{"formula": "isolated Ti atom adsorbed at the B-type ledge of Pt(111) (triangular microfacet geometry)", "xc": "transition-state theory on RPBE with PBEsol's prefactor", "remark": "the same calculation in r2SCAN+rVV10 missed its lab check on barriers; the adatom is metastable, as it's lower once it enters or rearranges the surface; the program warned about an electronic state", "hop frequency per pathway along the bottom of the step at 25 °C [s⁻¹]": 1.4e+07, "hop frequency per pathway along the bottom of the step at 100 °C [s⁻¹]": 1.5e+08, "hop frequency per pathway along the bottom of the step at 250 °C [s⁻¹]": 2.3e+09, "hop frequency per pathway along the bottom of the step at 400 °C [s⁻¹]": 1.1e+10}
{"formula": "Mg-Hf codoped zincblende Al₀.₇₅Sc₀.₂₅N with 2.08% and 2.08% of the cations replaced, respectively", "case": "stress-free, one quasi-random Al34Sc12HfMgN48 cell", "xc": "DFT (LDA)", "remark": "not checked against measurements", "a lattice parameter [Å]": 4.475}
{"formula": "InGaZnO₄ in the amorphous state", "case": "Ga atom (bonded to 4 O; 3.45 Å from the defect) at an O vacancy holding one H (charge -1; as H on metal; the missing O was bonded to 2 Ga and 1 Zn; nearest metals Ga at 1.5 Å, Ga at 1.5 Å, Zn at 2.0 Å, Zn at 3.8 Å and In at 3.8 Å)", "xc": "DFT-r2SCAN", "remark": "such values missed their lab check; a learned potential made the glass; metals trap two of the electrons, and in HSE06 such forms are almost never as stable as charge +1", "C_Q (e²qQ/h) of ⁷¹Ga [MHz]": 10.4, "quadrupole asymmetry parameter η": 0.50}
{"formula": "amorphous In-Zn oxide (In:Zn = 2:1)", "case": "In atom (bonded to 6 O; 2.64 Å from the defect) at interstitial H (charge +1; as a hydroxyl; nearest metals Zn at 2.4 Å, In at 2.5 Å, In at 2.6 Å, In at 2.7 Å and Zn at 2.8 Å)", "xc": "LAK on r2SCAN geometries", "remark": "such values missed their lab check, which had only other elements; a learned potential made the glass", "¹¹⁵In quadrupole coupling C_Q (eQV_zz/h) [MHz]": -283}